Calculated properties

At the r²SCAN+rVV10 level, InBNSb (P3m1) shows a N(E) within ~0.2 eV of E<sub>F</sub> of 0.268 states/eV per atom.